Computed values

V-W-Mo compound V₇W₂Mo₂ (space group C2/m), (001)-oriented surface, film 11.4 angstroms in thickness by DFT-PBEsol -> DOS within ~0.2 eV of EF 0.956 states/eV per atom
zirconium tin selenide ZrSnSe₄, Sc_Zr defect in a sheet, 1/4 substitution by hybrid DFT (HSE06) -> calculated max. energy gap near EF 1.157 eV, calculated gap between the highest occupied and lowest unoccupied levels 0.000 eV
Ga₃Al₂P₃Sb₂ (space group R3m), (112̄0)-oriented surface, film 4.0 angstroms in thickness by HISS+SOC (remark: doubtful: this k-mesh is coarse for a metal) -> conduction band minimum below the vacuum level 3.46 eV
iridium palladium germanide IrPdGe (space group P4/nmm) by MACE-MPA-0 (machine-learned potential) (remark: without LO-TO splitting) -> highest Γ-point phonon frequency 269 cm^-1
Np2Rh2In (space group P4/mbm), (100) surface, 3.7 Å film by DFT-PBEsol -> calculated band-gap energy 0.00 eV
MgCdZnS3 (space group Cm) by r²SCAN+rVV10 -> calculated max. energy gap near EF 2.543 eV, calculated gap between the highest occupied and lowest unoccupied levels 2.543 eV
barium palladium arsenide BaPdAs, thin film exposing the (112̄0) face, ca. 9 Å thick, outermost palladium exchanged for platinum by DFT-PBEsol -> ⟨dNN⟩ 2.695 Å, geometric thickness (center to center of the outermost atoms) 6.700 Å, nearest-neighbor distance between a substituted site and the rest of the film 2.399 Å
Ga₄S₄TeSe (space group Imm2) by DFT-PBEsol -> excess enthalpy over a mechanical mixture of I41md Ga₂S₂Te and I41md Ga₂S₂Se 1.482 meV/atom
chalcopyrite magnesium germanium diphosphide, Cu_Mg defect, 1/10 substitution by hybrid DFT (HSE06) (remark: doubtful: a missing or small moment may come from starting with too little spin, or none) -> calculated max. energy gap near EF 1.623 eV, calculated gap between the highest occupied and lowest unoccupied levels 0.000 eV [experiment: undoped MgGeP2 (sphalerite, F-43m): band gap = 2.0 eV]
Co-Pt-Ni compound Co₂Pt₂Ni₃ (space group R3m) by DFT (r2SCAN) -> volume 12.3 Å³/atom
Sr-La-Sn compound SrLa₂Sn₂ (space group P4/mbm), (100)-oriented surface, film 13.5 angstroms in thickness by DFT (r2SCAN) -> workfunction 3.57 eV
Hf-Fe-In compound Hf₂FeIn (space group P4/mmm), (110)-oriented surface, film 4.3 angstroms in thickness by DFT (r2SCAN) -> DOS within ~0.2 eV of EF 0.903 states/eV per atom
akimotoite (MgSiO3) (space group R-3), Br substituting for O, 2.38% Br by DFT-PBEsol (remark: doubtful: the cell isn't fully relaxed) -> calculated max. energy gap near EF 3.904 eV, calculated gap between the highest occupied and lowest unoccupied levels 0.654 eV [experiment: undoped MgSiO3 (enstatite, Pbca): band gap = 8.8 eV (300 K, normal-incidence specular reflectance)]
Li2MgGeTe4 (space group I-4), Br substituting for Te, 1 in 16 by DFT (r2SCAN) -> calculated max. energy gap near EF 0.595 eV, calculated gap between the highest occupied and lowest unoccupied levels 0.595 eV
titanium selenide Ti₃Se₄ (space group P6₃/m), C_Se defect (6-fold site), 1/16 substitution by GFN1-xTB (tight binding) (remark: doubtful: the average over energy may be far from the value at the Fermi level itself, and can even change the other way) -> DOS within ~0.4 eV of EF 2.522 states/eV per atom
Sc3GaAlN5 (space group Imm2), (010) surface, 4.4 Å film by hybrid DFT (HSE06) -> specific surface energy 1.02 J m⁻²
Ru-Rh compound RuRh₈, thin film exposing the (100) face, roughly 8 Å in thickness, a {110} face of the cubic parent, outermost rhodium substituted with gold by hybrid DFT (HSE06) -> workfunction 5.18 eV
yttrium scandium nitride YScN₂ (space group R3m), neutral V_Sc defect (site 2 of 4), 48-atom supercell by r²SCANh -> calculated max. energy gap near EF 0.775 eV, calculated gap between the highest occupied and lowest unoccupied levels 0.000 eV, largest local spin magnetic moment μ_spin 0.169 μB
Fe-Pd-Ni compound Fe₄Pd₄Ni (space group I4/mmm), (001)-oriented surface, film 5.4 angstroms in thickness by DFT (r2SCAN) -> total magnetic moment per atom 1.63 μB per atom
lanthanum copper gold arsenide La₂Cu₃AuAs₄ (space group C222), Pd_Cu defect (4-fold site), 1/9 substitution by DFT (r2SCAN) -> cell parameter a 6.278 Å, lattice parameter b 6.264 Å, lattice constant c 9.817 Å, avg. dopant–NN distance (4 neighbors) 2.723 Å, volumetric strain based on volume per atom 0.139 %
delafossite AgInO2 (space group R-3m), Fe substituting for In, 1 in 7 by DFT-PBEsol -> total spin magnetic moment of the cell 1.073 μB, largest local spin magnetic moment μ_spin 1.068 μB
yttrium cobalt silicide YCo₉Si₂ (space group I4₁/amd), Al_Si defect, 1/4 substitution by DFT (r2SCAN) -> DOS within ~0.4 eV of EF 0.874 states/eV per atom, spin polarization around the Fermi energy -52.84 %, total spin magnetic moment of the cell 25.41 μB, largest local spin magnetic moment μ_spin 1.664 μB
barium copper oxide Ba₃Cu₂O₆ (space group I4/mmm), (101)-oriented surface, film 3.8 angstroms in thickness by DFT-PBEsol -> ⟨dNN⟩ 2.080 Å, vertical distance between the film's topmost and bottommost nuclei 2.624 Å, min. internuclear distance 1.878 Å
Sn₂Pb₃STe₄ (space group Imm2) by DFT (r2SCAN) -> calculated band-gap energy 0.66 eV
tin hafnium zirconium sulfide Sn₄HfZr₃S₁₂ (space group Pm) by CAM-B3LYP -> calculated band-gap energy 4.52 eV
Sr₂SiF₈ (space group C2/m), (001)-oriented surface, film 4.4 angstroms in thickness by DFT (r2SCAN) -> specific surface energy 0.39 J m⁻²
L10 manganese aluminum, Co_Mn defect, 1/16 substitution by PET-OMat-S (machine-learned potential) -> substitution energy E_sub -0.12 eV
Mg2Zn5O7 (space group C2/m), Cd substituting for Zn (site 1 of 3), 1 in 15 by r²SCAN0 -> calculated max. energy gap near EF 4.229 eV, calculated gap between the highest occupied and lowest unoccupied levels 4.229 eV
Y3PSe2, (10-10) film, about 14 Å thick ({211} on the underlying cubic axes), with La for the outermost Y by DFT (r2SCAN) -> calculated band-gap energy 0.00 eV
Al₂GeO₅ (space group Cmcm), (001)-oriented surface, film 4.7 angstroms in thickness by MACE-MPA-0 (machine-learned potential) -> specific surface energy 1.63 J m⁻²
KHI₂ (space group I4/mcm), (100)-oriented surface, film 7.9 angstroms in thickness by vdW-DF3-opt1 -> conduction band minimum below the vacuum level 2.39 eV
Fe-Ni compound FeNi₆ (space group R3̄), (101̄1)-oriented surface, film 8.2 angstroms in thickness by hybrid DFT (HSE06) -> DOS within ~0.2 eV of EF 0.214 states/eV per atom, spin polarization around the Fermi energy -13.72 %, largest local spin magnetic moment μ_spin 3.433 μB